ωB97M-V/SMD//B3LYP-D4 predicts that the intermediate in the aqueous cleavage of the Zr-N bond of ZrF3-NHZr(OH)3 (a cluster model of the oxidised surface of a nitride of Zr) by F⁻ (3 further explicit waters, etchant at 1 mol/L, a path on which the metal first binds the new group; at this point: with the bond whole and a new group other than water on the metal) has a Wiberg bond index of the Zr–N bond to the leaving group of 0.44, an IAO partial charge of the central Zr of 1.84 e, an IAO-derived partial atomic charge on the N being displaced of -1.01 e and a WBI(Zr–O, new bond) of 0.62.
r²SCAN gives one hydrogen atom introduced into the amorphous Pd78Cu6Si16 structure (in one cell, at the highest saddle of the easiest endless path, with nearby atoms Cu 1.67, Pd 1.70, Pd 1.76 Å away) (remark: a learned potential made the glass) an imaginary vibrational frequency of H in the fixed host (lowest of three modes) of 245 cm⁻¹, a middle of the three H normal-mode frequencies in a rigid host of 1052 cm^-1 and a ν_max of the three H modes (host fixed) of 1436 cm^-1.